Simulation summary

[r²SCAN+rVV10] Cu2CdSnTeS3 (space group Cm): magnetization M = 0.00 Bohr magnetons per atom
[HSEsol] Ag2HgSnSe4 (space group Pmn21): magnetization M = 0.00 Bohr magnetons per atom
[DFT-r2SCAN] anduoite (RuAs2): magnetization M = 0.00 Bohr magnetons per atom
[r²SCAN+rVV10] Zn(IO3)(OH) (space group Cc): magnetization M = 0.00 Bohr magnetons per atom
[r²SCAN+rVV10] α-MnMoO4: magnetization M = 0.00 Bohr magnetons per atom
[r²SCAN+rVV10] In2GaP3 (space group I-4m2): magnetization M = 0.00 Bohr magnetons per atom
[r²SCAN+rVV10] Ag2BeSnSe4 (space group I-42m): magnetization M = 0.00 Bohr magnetons per atom
[DFT-r2SCAN] Sr6Co5O15 (space group R32) (remark: the magnetic order is undecided): magnetization M = 0.12 Bohr magnetons per atom
[DFT-r2SCAN] Ta11NiSi24 (space group C2): magnetization M = 0.00 Bohr magnetons per atom
[r²SCAN+rVV10] La2GeS (space group R-3m): magnetization M = 0.00 Bohr magnetons per atom
[DFT-r2SCAN] HgZnGe2As4 (space group I-4): magnetization M = 0.00 Bohr magnetons per atom
[r²SCAN+D4] rhombohedral WS2: magnetization M = 0.00 Bohr magnetons per atom
[DFT-r2SCAN] In4Se3 (space group Pnnm): magnetization M = 0.00 Bohr magnetons per atom
[DFT-r2SCAN] Mn2Os7 (space group P-3m1): magnetization M = 0.32 Bohr magnetons per atom
[DFT-r2SCAN] WIr2 (space group Pnma): magnetization M = 0.00 Bohr magnetons per atom
[DFT-HSE06] palmierite-type Ba3Nb2O8 (space group R-3m): magnetization M = 0.00 Bohr magnetons per atom